Computed values

Crystal	Space group	Case	Functional	Remark	Calculated band gap [eV]	experiment
ZrSn2GeO8	I-4	-	GGA-PBE	-	1.9	-
α-lead dioxide(100) slab	Pbcn	film 10.1 angstroms in thickness	GGA-PBE	-	0.2	bulk PbO2 (β, P42/mnm): optical gap 1.7 eV
trigonal SiH	P3̄m1	freestanding sheet, 4 layers thick	HSE06@PBE	-	2.8	-
w-boron nitride(112̄0) slab	-	film 3.8 angstroms in thickness	HSE06@PBE	-	3.6	bulk BN (phase not stated): band gap 6.4 eV (300 K, indirect)
Sc₂Sb₂Se₄TeS	-	freestanding sheet	HSE	-	1.5	-
ferroelectric orthorhombic zirconium dioxide(100) slab	-	film 10.5 angstroms in thickness	HSE	doubtful: the cells may differ in a second way, such as a distortion that only some of them made, so their differences needn't come from the stated change	5.1	ZrO2 (phase not stated): band gap 5.8 eV (gate oxide)
AlB3N3P	Cm	(010) surface, 7.0 Å film	HSE06@PBE	-	2.1	-
rhombohedral ordered Mg₀.₅Cd₀.₅S(112̄0) slab	R3m	film 4.1 angstroms in thickness	r²SCAN	-	3.3	-